DFT results

We ran r2SCAN+rVV10 with HSE06 band edges on the cubic InSb(110)/half-Heusler YPtSb(110) heterojunction and found that its valence band offset E_v(InSb) − E_v(YPtSb) is -0.728 eV and its conduction band offset E_c(InSb) − E_c(YPtSb) is -1.28 eV. When the rhombohedral ZnPtF6(11-20)/TiO2(100) [P42/mnm] heterojunction is calculated with r2SCAN+rVV10 with HSE06 band edges, the valence band offset E_v(ZnPtF6) − E_v(TiO2) is -1.28 eV and the conduction band offset E_c(ZnPtF6) − E_c(TiO2) is -0.385 eV. When the cubic SrS(100)/monoclinic As2Se3(010) heterojunction is calculated with r2SCAN+rVV10 with HSE06 band edges, the valence band offset E_v(SrS) − E_v(As2Se3) is 0.199 eV and the conduction band offset E_c(SrS) − E_c(As2Se3) is 1.65 eV. When the orthorhombic BaSiO3(001)/double perovskite Ca3WO6(001) heterojunction is calculated with r2SCAN+rVV10 with HSE06 band edges, the valence band offset E_v(BaSiO3) − E_v(Ca3WO6) is -0.485 eV and the conduction band offset E_c(BaSiO3) − E_c(Ca3WO6) is 1.36 eV. When the cubic InP(110)/pyrochlore Gd2Ti2O7(110) heterojunction is calculated with r2SCAN+rVV10 with HSE06 band edges (remark: 4f levels left out), the valence band offset E_v(InP) − E_v(Gd2Ti2O7) is 2.57 eV and the conduction band offset E_c(InP) − E_c(Gd2Ti2O7) is -0.541 eV. When the tetragonal HfO2(001)/cubic AlAs(100) heterojunction is calculated with r2SCAN+rVV10 with HSE06 band edges, the valence band offset E_v(HfO2) − E_v(AlAs) is -3.95 eV and the conduction band offset E_c(HfO2) − E_c(AlAs) is 0.373 eV. We ran r2SCAN+rVV10 with HSE06 band edges on Pnma GdAlO3(100) on F-43m BeSe(110) (remark: 4f levels left out) and found that its valence band offset E_v(GdAlO3) − E_v(BeSe) is -3.05 eV and its conduction band offset E_c(GdAlO3) − E_c(BeSe) is 0.450 eV. When the cubic NaBr(100)/rock-salt MgO(100) heterojunction, lattice match 2 is calculated with r2SCAN+rVV10 with HSE06 band edges, the valence band offset E_v(NaBr) − E_v(MgO) is -0.555 eV and the conduction band offset E_c(NaBr) − E_c(MgO) is -1.91 eV. When the β-PbF2(111)/cubic CdS(111)B heterojunction, lattice match 3 is calculated with r2SCAN+rVV10 with HSE06 band edges, the valence band offset E_v(PbF2) − E_v(CdS) is -1.48 eV and the conduction band offset E_c(PbF2) − E_c(CdS) is 1.83 eV. When P4/nmm PbClF(001) on P4/nmm BiOI(001) is calculated with r2SCAN+rVV10 with HSE06 band edges, the valence band offset E_v(PbClF) − E_v(BiOI) is -0.794 eV and the conduction band offset E_c(PbClF) − E_c(BiOI) is 1.48 eV. When R-3c Al2O3(11-23) on Cmc21 Ge2ON2(110), fit 2 is calculated with r2SCAN+rVV10 with HSE06 band edges, the valence band offset E_v(Al2O3) − E_v(Ge2ON2) is -0.831 eV and the conduction band offset E_c(Al2O3) − E_c(Ge2ON2) is 2.91 eV. When Fm-3m RbCl(100) on I4/mmm Na2HgO2(001), fit 4 is calculated with r2SCAN+rVV10 with HSE06 band edges, the valence band offset E_v(RbCl) − E_v(Na2HgO2) is -2.27 eV and the conduction band offset E_c(RbCl) − E_c(Na2HgO2) is 1.23 eV.